Q: What does HSE06 hybrid DFT give for the Ga–Si complex (Ga$_{\mathrm{Al}}$–Si$_{\mathrm{Al}}$) in sapphire (Al$_{2}$O$_{3}$) (charge 0, spin 1/2, about C3 symmetry, nucleus: Al with 6 O at 1.84 to 2.01 Å, 3.31 Å from the atom with the most spin, mean of 3 alike) (remark: this charge is never the stable one; the isotropic part lacks core polarization)?
A: The principal ²⁷Al hyperfine value (smallest in size) is 4.20 MHz, the principal ²⁷Al hyperfine value (middle in size) is 4.69 MHz and the principal ²⁷Al hyperfine value (largest in size) is 6.11 MHz.

Task: estimate the HSE06 hybrid DFT result for the Ca–Zn complex (Ca$_{\mathrm{Al}}$–Zn$_{\mathrm{Al}}$) in w-AlN (charge -1, spin 1/2, about Cs symmetry, nucleus: Al with 4 N at 1.88 to 1.90 Å, 3.21 Å from the atom with the most spin) (remark: the isotropic part lacks core polarization).
Answer: principal ²⁷Al hyperfine value (smallest in size) 0.30 MHz, principal ²⁷Al hyperfine value (middle in size) 0.39 MHz and principal ²⁷Al hyperfine value (largest in size) 2.25 MHz